Computed values

optB88-vdW//rev-vdW-DF2 gives the reaction AlH2I* → AlH2* + I* on Al/Cu-terminated θ-CuAl2(101) (remark: the same calculation in rev-vdW-DF2 missed its lab check; the saddle has no imaginary mode on a rigid slab) a transition-state energy relative to the adsorbed reactant of 0.04 eV and a transition-state energy relative to the gas-phase reactant of -1.54 eV.

rev-vdW-DF2 gives H2O2* dissociation to 2 OH* on the Ir(111) surface covered with 7.8 CO per nm² (supercell area of 1.03 nm²) (remark: this method missed its lab check on clean surfaces' barriers; the layer rearranges into a higher form than its reference, and a lower one may exist) a transition-state energy relative to the adsorbed reactant of 0.07 eV and an E_a,rev (from separately adsorbed products) of 2.23 eV.

optB88-vdW//rev-vdW-DF2 gives the reaction Al(CH3CH(CH2)CH3)Cl2* → AlCl2* + CH3CH(CH2)CH3* on Al/Ru-terminated RuAl(110) (remark: the same calculation in rev-vdW-DF2 missed its lab check) a transition-state energy relative to the adsorbed reactant of 0.59 eV and a transition-state energy relative to the gas-phase reactant of -1.99 eV.

RPBE//rev-vdW-DF2 gives the reaction Ir(acac)(CO)* → Ir(acac)* + CO* on Si-terminated IrSi(011) (axes b < a < c) (acac: acetylacetonate) a transition-state energy relative to the adsorbed reactant of 1.67 eV.